Compound & Symmetry & Method & Electron effective mass along the c axis [mₑ] & Electron effective mass m$_e$* along the b direction [mₑ] & Electron effective mass m* parallel to the reciprocal axis a* [mₑ] \\
\hline
GaBr3 & P21/c & r2SCAN+rVV10 & 0.53 & 0.54 & 0.60 \\